compound & space group & method & ΔE$_f$ [eV/atom] & experiment \\
\hline
Cu$_2$Pd$_3$F$_{10}$ & No. 14 & r²SCANh & -1.67 & - \\
AlF$_3$ & No. 182 & HSE06 hybrid DFT & -3.66 & AlF3 (R-3c): formation enthalpy = -1505 kJ/mol (298 K) \\
tetragonal PbTeO$_3$ & - & DFT (PBE) & -1.10 & - \\
Al$_2$VF$_9$ & No. 164 & r²SCAN+U & -3.63 & - \\
ZrNi3Be2 & P6/mmm & r2SCAN meta-GGA & -0.45 & - \\
Li$_2$IrIn & No. 216 & DFT (PBE) & -0.27 & - \\
CsInCl$_3$ & No. 148 & r²SCAN+rVV10 & -1.78 & - \\
GdBO$_3$ & No. 2 & r2SCAN meta-GGA & -3.29 & - \\